First-principles data

* clean (0001) surface of β-Si3N4, C atom (bonded to H and 2 C, and to Si of the surface) of intact adsorbed HfCp(NMe2)3, at a coverage of 0.67/nm²: HSE06 ΔSCF on r2SCAN+rVV10 geometries (remark: its lab check passed, but had no case like this; the surface is metastable, as it has a lower form; partly dissociated, with a bond stretched by over 18%; at best metastable, as a reacted form is lower) C 1s BE (vs. E_vac of the adsorbate-free surface, one-point calibration to experiment) 289.98 eV
* α-cristobalite SiO2(101) slab with single (Q3) silanols at a coverage of 4.9 nm⁻², C atom (in C2H9N2Si; bonded to 3 H and N; one of 2 alike) of the adsorbed product of the step O-SiH(NMe2)2* + NH3 → O-SiH(NH2)(NMe2)* + HNMe2 (earlier: SiH(NMe2)3 binds at O-H and loses NMe2 as HNMe2), at a coverage of 0.61/nm²: r2SCAN ΔSCF on r2SCAN+rVV10 geometries (remark: its lab check passed, but had no case like this; the product may have lower forms) C 1s BE (vs. E_vac of the adsorbate-free surface, one-point calibration to experiment) 291.13 eV
* pristine monoclinic HfO2(001), C atom (bonded to 3 H and Si; one of 3 alike) of intact adsorbed SiMe3Cl, at a coverage of 0.95/nm²: HSE06 ΔSCF on r2SCAN+rVV10 geometries (remark: its lab check passed, but had no case like this; the surface is metastable, as it has a lower form; at best metastable, as a reacted form is lower; a bond of the surface opens) C 1s BE (vs. E_vac of the adsorbate-free surface, one-point calibration to experiment) 290.41 eV